Hf2NbRu5B2 in P4/mbm
functional: r²SCAN
Bader volume averaged over Hf sites: 12.4 Å3
Bader volume averaged over Nb sites: 12.5 Å3
Bader volume averaged over Ru sites: 16.7 Å3
Bader volume averaged over B sites: 7.8 Å3

La3Pd3Ge in Imm2
functional: r²SCAN
n(La 5d) per atom summed over filled states: 2.0
lanthanum 5d band centre (filled states only, Fermi level at zero): -2.16 eV
n(La 4f) per atom summed over filled states: 0.2
lanthanum 4f band centre (filled states only, Fermi level at zero): -1.94 eV
n(Pd 4d) per atom summed over filled states: 9.2
palladium 4d band centre (filled states only, Fermi level at zero): -3.35 eV